DFT results

Task: estimate the r²SCAN result for RuRhGaSn [F-43m].
Answer: mean Bader basin volume (Ru) 17.1 Å³, mean Bader basin volume (Rh) 16.9 Å³, mean Bader basin volume (Ga) 11.9 Å³ and mean Bader basin volume (Sn) 14.6 Å³

Q: What does r2SCAN+U give for orthorhombic Ni₇UO₂(BO₄)₂(BO₃)₂ [Pnnm, No. 58]?
A: The mean Bader basin volume (Ni) is 8.8 Å³, the mean Bader basin volume (U) is 14.5 Å³, the mean Bader basin volume (B) is 1.4 Å³ and the mean Bader basin volume (O) is 11.6 Å³.

Task: estimate the r²SCAN result for Ta2VIr [P42/mmc].
Answer: mean Bader basin volume (Ta) 14.6 Å³, mean Bader basin volume (V) 11.4 Å³ and mean Bader basin volume (Ir) 23.3 Å³

Q: What does r²SCAN give for orthorhombic La₆Mg₅Ag [Cmmm, No. 65]?
A: The mean Bader basin volume (La) is 31.7 Å³, the mean Bader basin volume (Mg) is 29.0 Å³ and the mean Bader basin volume (Ag) is 35.1 Å³.

Q: What does r²SCAN give for K2MgB4N4H20 [I41/a]?
A: The mean Bader basin volume (K) is 21.5 Å³, the mean Bader basin volume (Mg) is 5.6 Å³, the mean Bader basin volume (B) is 3.1 Å³, the mean Bader basin volume (N) is 17.0 Å³ and the mean Bader basin volume (H) is 8.8 Å³.

Q: What does r²SCAN give for L10 PdAu?
A: The mean Bader basin volume (Pd) is 15.1 Å³ and the mean Bader basin volume (Au) is 17.2 Å³.

Q: What does r²SCAN give for orthorhombic Cs₂CO₃ [Pnma, No. 62]?
A: The mean Bader basin volume (Cs) is 35.4 Å³, the mean Bader basin volume (C) is 3.5 Å³ and the mean Bader basin volume (O) is 17.4 Å³.

Q: What does r2SCAN+rVV10 give for monoclinic Cs₅GaBr₆ [C2/m, No. 12]?
A: The mean Bader basin volume (Cs) is 40.5 Å³, the mean Bader basin volume (Ga) is 28.0 Å³ and the mean Bader basin volume (Br) is 46.5 Å³.

Q: What does r2SCAN+U+rVV10 give for trigonal CoPd₂O₆ [P3̄1m, No. 162]?
A: The mean Bader basin volume (Co) is 7.1 Å³, the mean Bader basin volume (Pd) is 11.3 Å³ and the mean Bader basin volume (O) is 11.2 Å³.

Task: estimate the r2SCAN+rVV10 result for rhombohedral Yb₂(C₃H₂O₆)₃·6H₂O [R32, No. 155].
Answer: mean Bader basin volume (Yb) 11.4 Å³, mean Bader basin volume (H) 1.6 Å³, mean Bader basin volume (C) 4.7 Å³ and mean Bader basin volume (O) 15.5 Å³

Task: estimate the r²SCAN result for trigonal Ta₃VGa₂C₂ [P3m1, No. 156].
Answer: mean Bader basin volume (Ta) 13.6 Å³, mean Bader basin volume (V) 9.7 Å³, mean Bader basin volume (Ga) 18.3 Å³ and mean Bader basin volume (C) 10.9 Å³

Q: What does r²SCAN give for monoclinic PtCu₅ [Cm, No. 8]?
A: The mean Bader basin volume (Pt) is 17.1 Å³ and the mean Bader basin volume (Cu) is 11.3 Å³.

Task: estimate the r²SCAN result for cubic HfNiRhZn [F4̄3m, No. 216].
Answer: mean Bader basin volume (Hf) 12.5 Å³, mean Bader basin volume (Ni) 14.2 Å³, mean Bader basin volume (Rh) 18.9 Å³ and mean Bader basin volume (Zn) 12.4 Å³

Task: estimate the r²SCAN result for orthorhombic V₆Ru₅Pt [Cmmm, No. 65].
Answer: mean Bader basin volume (V) 9.4 Å³, mean Bader basin volume (Ru) 17.7 Å³ and mean Bader basin volume (Pt) 19.8 Å³

Q: What does r²SCAN give for CuNiSe2 [P-1]?
A: The mean Bader basin volume (Cu) is 13.6 Å³, the mean Bader basin volume (Ni) is 11.6 Å³ and the mean Bader basin volume (Se) is 23.3 Å³.

Task: estimate the r²SCAN result for orthorhombic HfNb₂Si [Cmcm, No. 63].
Answer: mean Bader basin volume (Hf) 16.1 Å³, mean Bader basin volume (Nb) 18.4 Å³ and mean Bader basin volume (Si) 19.4 Å³